Calculated properties

HSE06 run on C (Fd-3m, no. 227), substitutional Be (Be_C), charge 0, spin 1, about Cs symmetry, nucleus: C with 4 C at 1.54 Å, 4.45 Å from the atom with the most spin, mean of 2 alike finished: principal ¹³C hyperfine coupling constant of smallest magnitude = 2.76 MHz, ¹³C hyperfine principal value A2 (intermediate in magnitude) = 2.88 MHz, largest-magnitude principal value of the ¹³C hyperfine tensor = 7.11 MHz, core-polarization contribution to the ¹³C isotropic hyperfine coupling constant = -1.40 MHz
HSE06 run on 4H-SiC, pair made of Ti on the Si site and F on the C site (Ti_Si–F_C), 4H polytype, charge 0, spin 1/2, on the hexagonal site of Si and the quasi-cubic site of C, about Cs symmetry, nucleus: C with 4 Si at 1.89 to 1.93 Å, 3.48 Å from the atom with the most spin, mean of 2 alike finished: principal ¹³C hyperfine coupling constant of smallest magnitude = 23.7 MHz, ¹³C hyperfine principal value A2 (intermediate in magnitude) = 24.0 MHz, largest-magnitude principal value of the ¹³C hyperfine tensor = 32.4 MHz, core-polarization contribution to the ¹³C isotropic hyperfine coupling constant = -2.21 MHz